First-principles data

At the PBEsol level, Ni on In's site in zinc-blende InAs (F-43m) (neutral, 3 unpaired electrons) (remark: from a small supercell, whose images affect the defect strongly; the host's gap nearly or wholly closes in this functional; sensitive to a small gap between the defect's levels) shows an on-site force constant of Ni along the softest direction of 8.1 eV/Å², a middle eigenvalue of the on-site force-constant matrix of Ni of 8.1 eV/Å² and an on-site IFC of Ni (stiffest axis) of 8.2 eV/Å².